HSE06 ΔSCF run on m-HfO2(001) on a-SiO2, Hf atom (bonded to 5 O at 1.97 to 2.17 Å; 2.3 Å from the defect's centre; 1.2 Å into the monoclinic HfO2 from the interface) at an O vacancy (charge +2; 0.5 Å into the monoclinic HfO2 from the interface) in a stack (remark: atoms' shifts narrowly missed their lab check; one small model of the interface; atoms move off their sites; the frozen core made Hf's shifts 21% too large in test molecules) finished: ΔBE (Hf 4f, same atom, with defect minus without) = 0.79 eV
r²SCAN ΔSCF run on m-HfO2, tin-nitrogen pair (Sn_Hf–N_O), charge -1, on the O site with 4 Hf at 2.14 to 2.25 Å, atom: Hf with 6 O at 2.06 to 2.26 Å and 1 N at 2.19 Å, 2.2 Å from the defect (remark: such values missed their lab check, which had only other elements; the frozen core may make Hf's shifts 10 to 20% too large) finished: Hf 4f core-level shift relative to the perfect crystal = -0.64 eV, initial-state contribution to the Hf 4f core-level shift relative to the perfect crystal = -0.55 eV, final-state relaxation contribution to the Hf 4f BE shift from the perfect-lattice value = -0.09 eV